RPBE on r²SCAN geometries run on NbAl3 in I4/mmm, Os migration by the vacancy mechanism, on Al's site, paired with a vacancy of Al (remark: not checked against measurements) finished: solute-vacancy binding energy (positive if they attract) = 0.11 eV